DFT results

According to r2SCAN+rVV10, the etch step (*Si)2SiF2 + Br2(g) → (*Si)SiBrF2 + *SiBr (Br2 breaking the Si-Si back bond; once the site has reacted with 1 F2) on (111)-oriented silicon in which every top surface atom carries one F atom (simulation cell of 1.15 nm²) (remark: an adsorbed atom starts beneath the surface; other bonds change too) has a product Si–Br bond length (shorter of the two newly formed bonds) of 2.19 Å and a length of the longer of the two newly formed Si-Br bonds in the product of 2.29 Å. At the rev-vdW-DF2 level, the band of the skeletal bend at C bonded to Mo and O (mixed with the skeletal bend at Mo bonded to five C and O; skeletal bend at O bonded to C and Hf; the highest in wavenumber of 4 such; 2 modes per cell) at the reacting site after the step Mo(CO)6 → Mo(CO)5* + CO on hydroxylated monoclinic HfO2(-111), with 2.3 terminal OH and 2.3 bridging OH per nm² (1.3 nm² cell) (remark: such values missed their lab check in r2SCAN+rVV10; the product may have lower forms) shows an intensity-weighted ⟨ν̃_harm⟩ of 529 cm^-1. According to r2SCAN+rVV10 + transition-state theory with a kT/h prefactor, near-interface O vacancy in GeO2/Ge(001) (0.6 Å into the amorphous GeO2 from interface 1, total charge 0, reaction: among the atoms of Ge-Ge + NH3, a step that breaks N-H and forms Ge-H) (remark: one path at one site in one model; a more direct path may be much lower; an end point may not be fully relaxed; the path dips below its start; not checked against measurements) has a log10 k_f (k_f in s⁻¹, ZPE-corrected) at 125 °C of 10.3 and a log10 k_f (k_f in s⁻¹, ZPE-corrected) at 400 °C of 11.6. According to ωB97M-V/SMD//B3LYP-D4, the second transition state in the aqueous cleavage of the Si-H bond of Si(GeH3)3-H (a cluster model of SiGe) by NH2O⁻ (3 further explicit waters, etchant at 1 mol/L, associative path; at this point: Si-H breaks and H transfer) has a Wiberg index of the scissile Si–H bond to the leaving group of 0.14, an intrinsic atomic orbital partial charge on the central silicon atom of 0.55 e and an IAO-derived partial atomic charge on the H being displaced of -0.26 e. According to HSE06 on r2SCAN+rVV10 geometries, an antiparallel bilayer of GaSe-type AlSe on HfSe2 in AbC AccA stacking (stacking sequence read from the bottom up, capital letters denote anions, lattice-matched by strain) (remark: not checked against measurements) has a calculated E_g of 1.3 eV. At the rev-vdW-DF2 level, the reaction ZrCl4(g) + 2 SiH3CH3(g) → ZrSi2(s) + 2 CH4(g) + 4 HCl(g) (remark: this method missed its lab check, putting depositions too far uphill) shows an E_elec(products) − E_elec(reactants) of 2.58 eV, a Gibbs free energy of reaction at 200 °C and 1 bar partial pressure of each gas of 1.10 eV, a Gibbs free energy of reaction at 300 °C and 1 bar partial pressure of each gas of 0.78 eV and a Gibbs free energy of reaction at 400 °C and 1 bar partial pressure of each gas of 0.47 eV. At the B3LYP-D4/C-PCM with 12 explicit outer waters level, aqueous-phase [CrBr(H2O)5]2+ (spin-3/2 octahedral complex) shows an average chromium–bromine bond length of 2.523 Å, a Cr–water bond distance (avg.) of 2.007 Å, a number of H-bonds donated by the solute to the outer waters of 10 and a count of accepted hydrogen bonds from outer-sphere water of 2. According to HSE06 on r2SCAN+rVV10 geometries, As-doped wurtzite GaN (2.08% anion substitution) (zero stress, Ga48N47As supercell, lowest-energy unconstrained polarization switching path found for 48 formula units) (remark: not checked against measurements) has an energy barrier for polarization reversal of 105.3 meV per formula unit.